First-principles data

crystal  case  functional  remark  vacuum-referenced Si 2p3/2 BE shift (adsorbate-free substrate's work function added) from the gas-phase SiH3(NiPr2) value for Si with bonds to 3 H and N [eV]
clean Ta(110)  Si atom (in C6H14NSi; bonded to N, and to 4 Ta of the surface) of reacted SiH3(NiPr2) (split into C6H14NSi (on Ta) and 3 × H (on Ta)), coverage 0.81 × 10¹⁴ cm⁻²  RPBE ΔSCF on r2SCAN+rVV10 geometries  not checked against measurements; other products may be lower  -3.08